According to r²SCAN, a defect pair of Ga-site In and Ga-site B in gallium nitride (charge +1, C1 symmetry, local vibrational mode: the 3rd highest of 9, mostly of atoms other than the defect's B) has an isotopic shift Δν in the harmonic approximation (¹⁰B relative to ¹¹B at the B atom of the defect) of 2.2 cm^-1. According to r²SCAN, Si on Hf's site next to a vacancy of Hf in HfO2 (Pca21) (charge -4, C1 symmetry, local vibrational mode: the 3rd highest of 3, mostly of atoms other than the defect's Si) (remark: its lab check passed, but had no case like this; may lie within the host's longitudinal optical band) has an isotopic shift Δν in the harmonic approximation (³⁰Si relative to ²⁸Si at the Si atom of the defect) of -2.6 cm^-1 and a ¹⁶O → ¹⁸O isotope shift of the harmonic frequency for an O atom 1.66 Å from the defect Si atom of -18.6 cm^-1. According to r²SCAN, a defect pair of O-site N and Mg-site B in magnesium oxide (charge 0, Cs symmetry, local vibrational mode: the 4th highest of 4, shared by the defect's B and N) (remark: its lab check passed, but had no case like this) has a harmonic ¹⁴N → ¹⁵N isotope shift for the defect N atom of -3.4 cm^-1 and an isotopic shift Δν in the harmonic approximation (¹⁰B relative to ¹¹B at the B atom of the defect) of 23.5 cm^-1.